Calculated properties

| Crystal | Space group | Theory | Remark | ΔEf [eV atom⁻¹] | lab value |
|---|---|---|---|---|---|
| Ag3CuO2 | R-3m | LDA | - | -0.25 | - |
| argutite (germanium(IV) oxide) | - | rSCAN | doubtful: it includes the strain energy of another functional's geometry | -1.84 | formation enthalpy = -138.7 kcal/mol (tetragonal, 298 K) |
| ordered Sb2S1.5Se0.5Te | Pm | PET-OMat-S+D3(BJ) (machine-learned potential) | - | -0.23 | - |
| ordered W0.5Mo0.5Te2 | Pmmn | optB88-vdW | doubtful: it includes the strain energy of another functional's geometry | -0.14 | - |
| PbSi2Ge2C5 | R3m | r2SCAN+rVV10 | doubtful: it includes the strain energy of another functional's geometry | 0.41 | - |
| ScZr2N3 | Immm | r2SCAN | doubtful: it includes the strain energy of another functional's geometry | -2.10 | - |
| YNbO4 | P21 | PBEsol | doubtful: it includes the strain energy of another functional's geometry | -3.17 | - |
| Ca2P | R-3m | PBEsol | - | -0.86 | - |
| HfMoSi | Pnma | PET-MAD-S 1.6 (machine-learned potential) | - | -0.74 | - |
| ordered In0.5Al0.125Ga0.375S0.375Se0.625 | Pm | PBE+D3(BJ) | - | -0.56 | - |
| ZnHg2Cd3Te6 | P3m1 | PET-OMat-S (machine-learned potential) | - | -0.35 | - |
| orthorhombic lanthanum indium oxide | - | r2SCAN | doubtful: it includes the strain energy of another functional's geometry | -2.85 | - |
| copper monoxide | P42/mmc | PBE | - | -0.57 | CuO (monoclinic, C2/c): formation enthalpy = -157.3 kJ/mol |
| cubic caesium lead bromide | Pm-3m | PBEsol | - | -1.40 | - |
| ordered W0.5Mo0.5C | Imm2 | PET-OMAD-S (machine-learned potential) | - | -0.23 | - |
| ordered InSe0.5S0.5 | R3m | LDA | doubtful: it includes the strain energy of another functional's geometry | -0.53 | - |
| copper indium oxide | P3m1 | r2SCAN | - | -0.99 | - |
| Pb3SnSeS3 | Pm-3m | PBE | - | -0.49 | - |
| half-Heusler NiTiSi | - | PBEsol | doubtful: it includes the strain energy of another functional's geometry | -0.81 | - |
| Cs3P2Cl9 | P-3m1 | PBEsol | - | -1.32 | - |
| Ni8CoFe3 | Pmmm | MACE-MPA-0 (machine-learned potential) | - | -0.08 | - |
| NaBiS2 | Fdd2 | PBE | - | -0.74 | - |
| AlIn2Sb3 | I-4m2 | PBE+D3(BJ) | doubtful: it includes the strain energy of another functional's geometry | -0.05 | - |
| PbSnGe2Se4 | P4/mmm | optB88-vdW | - | -0.42 | - |
| FeBiLaScO6 | R3 | r2SCAN+rVV10 | not the ground state | -2.69 | - |
| FeVO3 | R3c | r2SCAN | - | -2.12 | - |
| Ti3Cd2O8 | R-3m | r2SCAN | - | -2.64 | - |
| CuK5Sb2 | R-3m | SevenNet-0 (machine-learned potential) | - | -0.36 | - |
| Ni2PtCo3Fe2 | Pmmm | r2SCAN | doubtful: it includes the strain energy of another functional's geometry | -0.13 | - |
| Nb4Ta2CN2 | C2 | PBE | - | -0.85 | - |
| Al4NiIr2Ru | R-3m | SevenNet-0 (machine-learned potential) | - | -0.86 | - |
| SnGeSiN4 | P21/m | PBE+D3(BJ) | doubtful: it includes the strain energy of another functional's geometry | -0.33 | - |